Computed values

InGa<sub>5</sub>Te<sub>3</sub>Se<sub>3</sub> [Cm], ultrathin sheet, 1-layer slab
functional: LDA
remark: doubtful
electron affinity: 3.6 eV

CdSe [Fm-3m], substitutional In impurity at the Cd site, on 1 of 27 sublattice sites
functional: GGA-PBEsol
N(E) within ~0.4 eV of E<sub>F</sub>: 0.203 states/eV per atom